First-principles data

crystal  space group  case  method  remark  result
MgHg2S3  Imm2  S vacancy, site 4d at 0 0.16 0.25, in the growth that favours it most  r2SCAN+rVV10 with HSE06 band edges  -  charge-state +2 formation energy (EF at the VB maximum) -0.39 eV; charge-state 0 formation energy (EF at the VB maximum) 1.44 eV; charge-state -1 formation energy (EF at the VB maximum) 3.21 eV; charge-state -2 formation energy (EF at the VB maximum) 4.83 eV
AsO2(101) surface  Pnma, #62  terminated by As over 2 O, from the bulk band edges  DFT-HSE06  -  ionisation energy 8.49 eV
Mg2HgCdSe4(101) surface  I-42m, #121  terminated by a half layer of Se over Mg, Se and Cd, from the bulk band edges  DFT-HSE06  -  conduction band minimum below the vacuum level 4.54 eV
Y3Mg3Ir2Pd(10-10) surface  P-62m, #189  terminated by Y over Ir  DFT-r2SCAN  -  change in distance of the outermost Y atoms from the slab midplane on relaxation -0.10 Å
BaCaTe4  P4/nbm, #125  As_Te, in the growth that favours it most  r2SCAN+rVV10 with HSE06 band edges  -  ΔHf (EF = E_VBM + Eg/2) 0.80 eV
NaLuS2(10-14) surface  R-3m, #166  terminated by S over NaLu, from the bulk band edges  DFT-HSE06  -  ionisation energy 5.78 eV
Cu2ZrF8(011) surface  I222, #23  terminated by F over CuF, from the bulk band edges  DFT-r2SCAN  -  ionisation energy 8.19 eV
Sn2H3CPO3Cl2(001) surface  P-1, #2  terminated by Cl over Sn  r2SCAN+rVV10  -  change in distance of the outermost Cl atoms from the slab midplane on relaxation -0.01 Å
monoclinic Bi4Ti3O12  -  Bi_Ti, site 2a at 0.83 0.25 0.49  r2SCAN with HSE06 band edges  -  free-to-bound emission linewidth at room temperature (electron capture in charge state +1) 0.66 eV
Zn2AlO2N  Cmc21  interstitial H, in the growth that favours it most  r2SCAN with HSE06 band edges  -  ΔHf (EF = E_VBM + Eg/2) 0.68 eV
MgBeSn2P4  I-4, #82  self-localized hole  DFT-r2SCAN  no self-trapped carrier was found  stabilisation energy of the self-trapped state 0.00 eV
PdIBr4  P-1, #2  -  r2SCAN+rVV10  -  area-normalized exfoliation energy 10.6 meV/Å^2; E_exf 42 meV/atom; exfoliation energy from a more stable stacking 11.8 meV/Å^2; single-layer ionisation potential 6.10 eV